Simulation summary

Q: What does DFT-PBEsol give for AlGa3In2Sb6 (space group P-4m2, tetragonal)?
A: The elastic constant C33 is 71.10 GPa, the elastic constant C44 is 32.20 GPa, the Poisson's ratio (Hill average) is 0.276 and the Vickers hardness (empirical estimate) is 3.793 GPa.

Q: What does DFT-PBEsol give for Al2GeMgN4 (space group I-42m, tetragonal)?
A: The elastic constant C33 is 233.4 GPa, the elastic constant C44 is 154.6 GPa, the Poisson's ratio (Hill average) is 0.268, the longitudinal speed of sound in a polycrystal is 8.965 km/s, the transverse speed of sound in a polycrystal is 5.048 km/s and the elastic Debye temperature is 749.6 K.

Q: What does DFT-PBEsol give for RuV2 (space group P-3m1, trigonal)?
A: The elastic constant C33 is 386.4 GPa, the elastic constant C44 is 139.0 GPa, the Poisson's ratio (Hill average) is 0.305, the longitudinal speed of sound in a polycrystal is 6.896 km/s, the transverse speed of sound in a polycrystal is 3.653 km/s and the elastic Debye temperature is 517.5 K.

Task: estimate the DFT-PBEsol result for Ag5Pt (space group P-62m, hexagonal).
Answer: elastic constant C33 226.4 GPa, elastic constant C44 33.34 GPa, Poisson's ratio (Hill average) 0.367, longitudinal speed of sound in a polycrystal 3.942 km/s, transverse speed of sound in a polycrystal 1.804 km/s and elastic Debye temperature 238.6 K

Q: What does DFT-HSE06 give for B2C2Ca (space group I4/mcm, tetragonal)?
A: The elastic constant C33 is 147.0 GPa, the elastic constant C44 is 57.70 GPa, the Poisson's ratio (Hill average) is 0.209, the longitudinal speed of sound in a polycrystal is 10.15 km/s, the transverse speed of sound in a polycrystal is 6.153 km/s and the elastic Debye temperature is 921.6 K.

Task: estimate the DFT-PBEsol result for C4SiTaZr2 (space group P3m1, trigonal).
Answer: elastic constant C33 303.3 GPa, elastic constant C44 28.25 GPa, Poisson's ratio (Hill average) 0.365, longitudinal speed of sound in a polycrystal 6.050 km/s, transverse speed of sound in a polycrystal 2.791 km/s and elastic Debye temperature 388.0 K

Task: estimate the HISS result for Ti2InAl (space group P4/mmm).
Answer: elastic constant C33 197.1 GPa, elastic constant C44 102.1 GPa, Poisson's ratio (Hill average) 0.223, longitudinal speed of sound in a polycrystal 6.308 km/s, transverse speed of sound in a polycrystal 3.765 km/s and elastic Debye temperature 479.8 K

Q: What does rVV10 give for NbSe8TiW2 (space group P-6m2, hexagonal)?
A: The elastic constant C33 is 56.26 GPa, the elastic constant C44 is 9.50 GPa and the Poisson's ratio (Hill average) is 0.275.

Task: estimate the DFT-PBEsol result for GaRu3Ti2 (space group P4/mmm, tetragonal).
Answer: elastic constant C33 402.9 GPa, elastic constant C44 85.23 GPa, Poisson's ratio (Hill average) 0.303, longitudinal speed of sound in a polycrystal 6.327 km/s, transverse speed of sound in a polycrystal 3.366 km/s and elastic Debye temperature 466.0 K

Task: estimate the DFT-PBEsol result for CoTa8 (space group I4/mmm, tetragonal).
Answer: elastic constant C33 295.7 GPa, elastic constant C44 67.49 GPa, Poisson's ratio (Hill average) 0.349, longitudinal speed of sound in a polycrystal 4.313 km/s, transverse speed of sound in a polycrystal 2.079 km/s and elastic Debye temperature 271.8 K

Task: estimate the DFT-PBEsol result for BaLa2Se3 (space group P-3m1, trigonal).
Answer: elastic constant C33 91.39 GPa, elastic constant C44 51.67 GPa, Poisson's ratio (Hill average) 0.281, longitudinal speed of sound in a polycrystal 4.144 km/s, transverse speed of sound in a polycrystal 2.288 km/s and elastic Debye temperature 245.9 K

Task: estimate the DFT-PBEsol result for Ta3VW2 (space group P4/mmm).
Answer: elastic constant C33 341.7 GPa, elastic constant C44 58.20 GPa, Poisson's ratio (Hill average) 0.370, longitudinal speed of sound in a polycrystal 4.469 km/s, transverse speed of sound in a polycrystal 2.030 km/s and elastic Debye temperature 269.4 K

Task: estimate the DFT-PBEsol result for AlGe2Pt7 (space group I4/mmm, tetragonal).
Answer: elastic constant C33 246.8 GPa, elastic constant C44 70.48 GPa, Poisson's ratio (Hill average) 0.372, longitudinal speed of sound in a polycrystal 4.306 km/s, transverse speed of sound in a polycrystal 1.945 km/s and elastic Debye temperature 261.0 K

Task: estimate the DFT-HSE06 result for Al3Nb2Pt (space group R-3m, rhombohedral).
Answer: elastic constant C33 382.2 GPa, elastic constant C44 120.5 GPa, Poisson's ratio (Hill average) 0.234, longitudinal speed of sound in a polycrystal 6.434 km/s, transverse speed of sound in a polycrystal 3.792 km/s and elastic Debye temperature 501.2 K

Task: estimate the DFT-PBEsol result for Ag4CaP2 (space group P42/mnm, tetragonal).
Answer: elastic constant C33 141.5 GPa, elastic constant C44 39.11 GPa, Poisson's ratio (Hill average) 0.331, longitudinal speed of sound in a polycrystal 4.532 km/s, transverse speed of sound in a polycrystal 2.280 km/s and elastic Debye temperature 290.8 K

Q: What does DFT-PBEsol give for Nb5Mn4Ru (space group P4/mmm)?
A: The elastic constant C33 is 428.6 GPa, the elastic constant C44 is 65.20 GPa, the Poisson's ratio (Hill average) is 0.336, the longitudinal speed of sound in a polycrystal is 6.301 km/s, the transverse speed of sound in a polycrystal is 3.133 km/s and the elastic Debye temperature is 432.3 K.

Q: What does DFT-PBEsol give for GeLa2Ni3 (space group P-6m2, hexagonal)?
A: The elastic constant C33 is 121.2 GPa, the elastic constant C44 is 30.77 GPa, the Poisson's ratio (Hill average) is 0.366, the longitudinal speed of sound in a polycrystal is 4.240 km/s, the transverse speed of sound in a polycrystal is 1.950 km/s and the elastic Debye temperature is 243.4 K.

Q: What does WC give for NbNi2Al3 (space group P4/mmm)?
A: The elastic constant C33 is 211.5 GPa, the elastic constant C44 is 125.5 GPa, the Poisson's ratio (Hill average) is 0.288, the longitudinal speed of sound in a polycrystal is 6.711 km/s, the transverse speed of sound in a polycrystal is 3.664 km/s and the elastic Debye temperature is 512.8 K.

Task: estimate the DFT-PBEsol result for CNbTa (space group P3m1, trigonal).
Answer: elastic constant C33 484.7 GPa, elastic constant C44 107.0 GPa and Poisson's ratio (Hill average) 0.285

Q: What does DFT-PBEsol give for AsO8ScVY (space group I-4m2, tetragonal)?
A: The elastic constant C33 is 324.8 GPa, the elastic constant C44 is 49.57 GPa, the highest zone-centre vibration of the computed cell is 903.6 cm⁻¹, the energy of mixing from Y2VAsO8 and Sc2VAsO8 in the I-4m2 structure is 26.77 meV/atom, the Poisson's ratio (Hill average) is 0.329 and the longitudinal speed of sound in a polycrystal is 7.054 km/s.

Task: estimate the DFT-PBEsol result for TaCrGe (space group P-62m).
Answer: elastic constant C33 305.8 GPa, elastic constant C44 154.5 GPa, Poisson's ratio (Hill average) 0.291, longitudinal speed of sound in a polycrystal 5.604 km/s, transverse speed of sound in a polycrystal 3.043 km/s and elastic Debye temperature 417.1 K

Task: estimate the DFT-PBEsol result for Hf2Rh3Ti (space group P4/mmm, tetragonal).
Answer: elastic constant C33 267.0 GPa, elastic constant C44 53.19 GPa, Poisson's ratio (Hill average) 0.402, longitudinal speed of sound in a polycrystal 4.523 km/s, transverse speed of sound in a polycrystal 1.833 km/s and elastic Debye temperature 245.1 K

Task: estimate the DFT-HSE06 result for Rh3Cu3S8 (space group R-3m).
Answer: elastic constant C33 145.7 GPa, elastic constant C44 25.30 GPa and Poisson's ratio (Hill average) 0.386

Task: estimate the DFT-HSE06 result for Ca4Au3Bi (space group R-3m).
Answer: elastic constant C33 40.22 GPa, elastic constant C44 21.05 GPa, Poisson's ratio (Hill average) 0.295, longitudinal speed of sound in a polycrystal 2.900 km/s, transverse speed of sound in a polycrystal 1.564 km/s and elastic Debye temperature 174.5 K